Simulation summary

When Cd substituting for In (site 2 of 2) in ZrPt12In3 (P4/mmm) (1 in 6) is calculated with r2SCAN, the density of states within about 0.4 eV of the Fermi level is 0.595 states/eV per atom.

When a Pt_{Rh} center (site 2 of 2) in Ru3Rh2Co7 (P3m1, no. 156) (Pt doping level: 25%) is calculated with r2SCAN (remark: doubtful: differences from other cells or methods may come from unequal k-meshes, smearings or other settings), the net spin moment of the cell is 28.66 μB.

We ran PBEsol on the CsRbTlSb (010) surface (Imm2, no. 44) (6.2 Å thick film) and found that its electron affinity is 1.12 eV.

When a Bi_{As} center in Cu3AsSe4 (I-42m, no. 121) (1 of 4 replaced) is calculated with r2SCAN, the density of states within about 0.4 eV of the Fermi level is 0.421 states/eV per atom.

When Fe5Si (P-3m1) is calculated with PBEsol, the transverse speed of sound in a polycrystal is 3.536 km/s and the elastic Debye temperature is 534.5 K.

We ran r2SCAN on a neutral V_{Rh} center in IrRh (Pmmn, no. 59) (32-site supercell) and found that its mean outward shift of the defect site's first shell of neighbours is -0.026 Å and its largest shift of a host atom is 0.045 Å.

We ran r2SCAN on the (001) surface of Cs2VF4 (I4/mmm) (21.9 Å film) (remark: not the ground state) and found that its surface energy is 0.11 J/m².

We ran HISS on the (110) surface of CaZnIn4 (Cmcm) (8.6 Å film) and found that its theoretical band gap is 0.00 eV.

When a neutral V_{Cd} center (site 4 of 4) in Cd4HgZnS6 (P3m1, no. 156) (36-site supercell) is calculated with r2SCAN, the mean outward shift of the defect site's first shell of neighbours is -0.140 Å and the largest shift of a host atom is 0.171 Å.

We ran PBEsol on Ti2NbRh3 (P4/mmm, no. 123) and found that its density of states within about 0.2 eV of the Fermi level is 0.949 states/eV per atom, its shear modulus (Hill average) is 62.88 GPa, its Young's modulus (Hill average) is 172.3 GPa, its elastic constant C11 is 318.4 GPa, its elastic constant C12 is 129.8 GPa and its elastic constant C13 is 203.1 GPa.

We ran HISS on the SrCu2Se2 (11-20) surface (P-3m1, no. 164) (10.3 Å thick film) and found that its electron affinity is 2.39 eV.

We ran r2SCAN+rVV10 on the CaNiSi2 (11-20) surface (P63/mmc, no. 194) (5.8 Å thick film) and found that its work function is 3.88 eV.

We ran r2SCAN+SOC on a neutral Zr_{In} center (12-fold site) in ZrIrIn5 (P4/mmm, no. 123) (28-site supercell) and found that its density of states within about 0.4 eV of the Fermi level is 0.437 states/eV per atom.

When the HfTiNb2Ge2 (100) surface (I4mm, no. 107) (5.7 Å thick film) is calculated with PBEsol, the work function is 4.11 eV.

When a Ta_{Au} center in L12 Au3Cu (1 of 24 replaced) is calculated with N12 (remark: doubtful: it includes the strain energy of another functional's geometry), the substitution energy is 0.82 eV.

We ran r2SCAN on RhPtAg (P4/nmm, no. 129) and found that its lattice constant a is 2.759 Å and its lattice constant c is 12.07 Å.

We ran PBEsol on the Sr3MgIn2 (110) surface (P4/mmm, no. 123) (11.5 Å thick film) and found that its work function is 2.85 eV.

We ran PBEsol on a (11-20) film of KTl (about 11 Å thick, with In for the outermost Tl) and found that its work function is 2.60 eV.

When the Zr2ZnN (100) surface (Cmcm, no. 63) (6.5 Å thick film) is calculated with PBEsol (remark: doubtful: the cells may differ in a second way, such as a distortion that only some of them made, so their differences needn't come from the stated change), the density of states within about 0.2 eV of the Fermi level is 0.734 states/eV per atom.

When Cs2SnBrCl3I2 (Fmm2) is calculated with HSE06, the energy of mixing from Cs2SnBr4I2 and Cs2SnCl4I2 in the I4/mmm structure is 1.305 meV/atom.

We ran r2SCAN on Ca2CuF8 (C2/m, no. 12) and found that its lattice constant a is 9.480 Å, its lattice constant b is 7.189 Å, its lattice constant c is 4.439 Å, its density is 3.457 g/cm³, its mean distance to the nearest neighbour is 1.976 Å and its β of the conventional cell is 110.1 °.

When InSn2Sb (I-42d, no. 122) is calculated with PBEsol, the energy of formation is 0.05 eV per atom.

We ran r2SCAN on the (110) surface of Zr3TaSi2 (Fmm2) (6.8 Å film) and found that its work function is 3.36 eV.

When a Co_{Al} center (site 2 of 2) in D022 NbAl3 (1 of 27 replaced) is calculated with r2SCAN (remark: doubtful), the net spin moment of the cell is 2.455 μB.